Calculated properties

At the HSE06 level, Be on Ga's site next to Zr on Ga's site in β-Ga2O3 (C2/m) (charge +1, spin 1/2, on the Ga site with 4 O at a mean 1.84 Å and the Ga site with 6 O at a mean 2.00 Å, about C1 symmetry, nucleus: Ga with 6 O at 1.91 to 2.11 Å, 2.11 Å from the atom with the most spin) (remark: the isotropic part lacks core polarization) shows a ⁶⁹Ga principal hyperfine coupling constant (smallest in magnitude) of -44.4 MHz, an intermediate-magnitude principal value of the ⁶⁹Ga hyperfine tensor of -44.7 MHz and a ⁶⁹Ga A-tensor eigenvalue of largest magnitude of -46.9 MHz.

At the HSE06 level, a Ga–N defect pair (GaZr–NO) in monoclinic zirconium oxide (P21/c, no. 14) (charge -1, spin 1/2, on the O site with 3 Zr at a mean 2.09 Å, about C1 symmetry, nucleus: Ga with 5 O at 1.93 to 2.16 Å and 1 N at 1.98 Å, part of the defect, 1.98 Å from the atom with the most spin) (remark: this charge is never the stable one; the isotropic part lacks core polarization) shows a ⁶⁹Ga principal hyperfine coupling constant (smallest in magnitude) of -150 MHz, an intermediate-magnitude principal value of the ⁶⁹Ga hyperfine tensor of -154 MHz and a ⁶⁹Ga A-tensor eigenvalue of largest magnitude of -157 MHz.

At the HSE06 level, a Cd–vacancy defect pair (CdGa–VN) in wurtzite gallium(III) nitride (P63mc, no. 186) (charge +1, spin 1/2, about Cs symmetry, nucleus: Ga with 4 N at 1.93 to 1.99 Å, 5.16 Å from the atom with the most spin) (remark: this charge is never the stable one; rough, as it's sensitive to the k-mesh; the isotropic part lacks core polarization) shows a ⁶⁹Ga principal hyperfine coupling constant (smallest in magnitude) of 20.2 MHz, an intermediate-magnitude principal value of the ⁶⁹Ga hyperfine tensor of 20.4 MHz and a ⁶⁹Ga A-tensor eigenvalue of largest magnitude of 24.8 MHz.

At the HSE06 level, Zr on Ga's site in zinc-blende GaAs (F-43m) (charge 0, spin 1/2, about D2 symmetry, nucleus: Ga with 4 As at 2.44 to 2.46 Å, 4.05 Å from the atom with the most spin, mean of 4 alike) (remark: the isotropic part lacks core polarization) shows a ⁶⁹Ga principal hyperfine coupling constant (smallest in magnitude) of 106 MHz, an intermediate-magnitude principal value of the ⁶⁹Ga hyperfine tensor of 107 MHz and a ⁶⁹Ga A-tensor eigenvalue of largest magnitude of 114 MHz.

According to HSE06, substitutional Cr on the Ga site (CrGa) in zinc-blende gallium(III) phosphide (F-43m, no. 216) (charge -2, spin 5/2, about Td symmetry, nucleus: Ga with 4 P at 2.35 to 2.36 Å, 7.72 Å from the atom with the most spin, mean of 12 alike) (remark: the isotropic part lacks core polarization) has a ⁶⁹Ga principal hyperfine coupling constant (smallest in magnitude) of 2.67 MHz, an intermediate-magnitude principal value of the ⁶⁹Ga hyperfine tensor of 2.68 MHz and a ⁶⁹Ga A-tensor eigenvalue of largest magnitude of 2.97 MHz.

At the HSE06 level, a Ga–Ga defect pair (GaGe–GaGe) in tetragonal germanium oxide (charge 0, spin 1, about Cs symmetry, nucleus: Ga with 6 O at 1.89 to 2.06 Å, part of the defect, 2.06 Å from the atom with the most spin) (remark: the isotropic part lacks core polarization) shows a ⁶⁹Ga principal hyperfine coupling constant (smallest in magnitude) of -18.7 MHz, an intermediate-magnitude principal value of the ⁶⁹Ga hyperfine tensor of -19.2 MHz and a ⁶⁹Ga A-tensor eigenvalue of largest magnitude of -19.3 MHz.